crystal  symmetry  experiment  method  crystallographic density D_x [g/cm^3]  formation energy ΔE_cp relative to the most competing phases [meV per atom]  cohesive energy per atom [eV per atom]
MoSe2  P-6m2  MoSe2 (2H, P63/mmc): density = 6.9 g/cm³; MoSe2 (P63/mmc): cohesive energy = 4.55 eV per atom (heats of formation)  r2SCAN+rVV10  6.81  -235  4.56
Cu2HfTe3  C2/m  -  r2SCAN+rVV10  7.78  -24  4.29